Q: What does SevenNet-l3i5 (machine-learned potential) give for Fe4Co3Pd [P4/mmm] (ordered, space group P4/mmm, 50% unlike pairs)?
A: The volume per atom is 12.0 A^3/atom.

Task: estimate the DFT (LDA) result for GeSn3 [P2/m] (remark: doubtful).
Answer: electronic density of states near the Fermi level (within about 0.2 eV) 0.091 states/eV per atom

Q: What does WC give for CaMg4Y [P-6m2]?
A: The calculated Eg is 0.00 eV.

Task: estimate the DFT-PBE result for ordered Hf0.5Ti0.5O2 [I4_1md] (+2.25% biaxial (001) strain at constant perpendicular cell length).
Answer: mh* (harmonic average over directions) 3.756 m_e